Simulation summary

a mean-field microkinetic model on optB88-vdW//rev-vdW-DF2 (worse than guessing on published processes) run on thermal ALD of TiSi2 on Si-terminated C49-TiSi2(021) (axes a < c < b) from TiCpCl3, then SiH3Cl, doses: 10 Pa for 2 s then 100 Pa for 10 s, with 5 s purges (remark: this model missed its lab check; the model has no sink for the precursor's carbon, so any that stays limits growth; saturation is unsure, as dense layers rebuild the surface; no growth of TiSi2, with solid SiC favoured; that may be false, as this functional puts deposition too far uphill) finished: net Si growth per cycle (200 °C) = 0.00 atoms/nm², net Ti growth per cycle (200 °C) = 0.00 atoms/nm², net Si growth per cycle (300 °C) = 0.00 atoms/nm², net Ti growth per cycle (300 °C) = 0.00 atoms/nm², net Si growth per cycle (400 °C) = 0.00 atoms/nm², net Ti growth per cycle (400 °C) = 0.00 atoms/nm²
a mean-field microkinetic model on optB88-vdW//rev-vdW-DF2 (worse than guessing on published processes) run on plasma-free ALD of ZrSi2 on the Si-terminated (021) face of ZrSi2 (axes ordered c < a < b) with alternating ZrCl4 and SiH3Cl pulses, ZrCl4 first, doses: 10 Pa for 2 s then 100 Pa for 10 s, with 5 s purges (remark: this model missed its lab check; some by-products' volatility is assumed; saturation is unsure, as dense layers rebuild the surface; no growth of ZrSi2; that may be false, as this functional puts deposition too far uphill) finished: net Si growth per cycle (200 °C) = 0.00 atoms/nm², net Zr growth per cycle (200 °C) = 0.00 atoms/nm², net Si growth per cycle (300 °C) = 0.025 atoms/nm², net Zr growth per cycle (300 °C) = 0.012 atoms/nm², net Si growth per cycle (400 °C) = 0.22 atoms/nm², net Zr growth per cycle (400 °C) = 0.11 atoms/nm²
a mean-field microkinetic model on RPBE//rev-vdW-DF2 (worse than guessing on published processes) run on thermal ALD of Ti5Si3 on Si/Ti-terminated Ti5Si3(0001) from TiCpCl3, then SiHCl3, then H2, doses: 10 Pa for 2 s then 100 Pa for 10 s then 100 Pa for 10 s, with 5 s purges (remark: this model missed its lab check; the model has no sink for the precursor's carbon, so any that stays limits growth; some by-products' volatility is assumed; no growth of Ti5Si3; that may be false, as this functional puts deposition too far uphill) finished: net Si growth per cycle (100 °C) = 0.00 atoms/nm², net Ti growth per cycle (100 °C) = 0.00 atoms/nm²
a mean-field microkinetic model on RPBE//rev-vdW-DF2 (worse than guessing on published processes) run on thermal ALD of Ni2Si on Ni-terminated δ-Ni2Si(100) (axes b < a < c) from Ni(dmap)2, then SiH4, doses: 10 Pa for 2 s then 100 Pa for 10 s, with 5 s purges, dmap: 1-dimethylamino-2-propoxide (remark: this model missed its lab check; growth from the precursor alone may be false; the model has no sink for the precursor's carbon, so any that stays limits growth; saturation is unsure, as dense layers rebuild the surface; no growth of Ni2Si, with solid C favoured; that may be false, as this functional puts deposition too far uphill; not yet steady) finished: net Si growth per cycle (400 °C) = 0.00 atoms/nm²